First-principles data

[DFT-PBEsol] AsCo2KSb (I4mm), uniaxial strain ∥ [001]: -2.25%: mean ε_trans = 0.507 %
[rev-vdW-DF2] Ge2Te5Ti2 (P-3m1), uniaxial strain ∥ [11-20]: +2%: mean ε_trans = -0.570 %
[DFT (LDA)] delta2-molybdenum mononitride, uniaxial strain ∥ [1-100]: -2%: mean ε_trans = 0.506 %
[DFT-PBE] C3Sn (P-4m2), uniaxial strain ∥ [001]: -1.6%: mean ε_trans = 0.450 %
[DFT-PBEsol] C2SiTa (P3m1), uniaxial strain ∥ [0001]: -3.6%: mean ε_trans = 1.088 %
[DFT-PBEsol] AlInO3 (R32), uniaxial strain ∥ [1-100]: +3%: mean ε_trans = -0.934 %
[DFT-PBEsol] FeGaMo (I4mm), uniaxial strain ∥ [001]: +1.2% (remark: doubtful): mean ε_trans = -0.502 %
[DFT-PBEsol] Ag2SnTe4Zn (I-42m), uniaxial strain ∥ [001]: -1.5%: mean ε_trans = 0.645 %